Calculated properties

Formula, Space group, Case, Functional, Remark, Cauchy stress at 1% tensile strain [GPa], Cauchy stress at 2.5% tensile strain [GPa], Cauchy stress at 5% tensile strain [GPa], Cauchy stress at 7.5% tensile strain [GPa], Cauchy stress at 8.8% tensile strain [GPa], Cauchy stress at 10% tensile strain [GPa]
ruthenium metal (Ru), "P6_3/mmc, hexagonal", "ordered alloy with Ag substituting for 1 of 16 Ru atoms, neutral Ru15Ag cell of symmetry P-6m2, in tension along [0001], other stresses relaxed", r2SCAN meta-GGA, "run without spin, though a magnetic state lies lower at the highest stress", 5.02, 12.0, 21.8, 28.3, 30.2, 30.7